DFT results

Q: What does r2SCAN+rVV10 give for Ge3As2Te6 (space group R-3m, #166) (without spin polarization)?
A: The formation energy from the elements is 0.0 eV per atom.